Within vdW-DF, InB₇N₈ (Imm2, No. 44) (remark: doubtful: it includes the strain energy of another functional's geometry) is found to have an E_f of -0.6 eV atom⁻¹.
CdFeCs₂Ge₆N₆ (Fm3̄m, No. 225) was studied in GGA-PBEsol, where its calculated electronic band gap equals 1.5 eV.